Computed values

- tetragonal MnPd6Bi [P4/mmm], face: (1 1 2): r2SCAN+rVV10 minimum surface energy among terminations of the (112) plane 1.23 J m⁻², work function of the most stable (112) termination 4.59 eV
- LaPdCuGa2 [P4/nmm], face: (1 1 2): r2SCAN meta-GGA minimum surface energy among terminations of the (112) plane 1.10 J m⁻²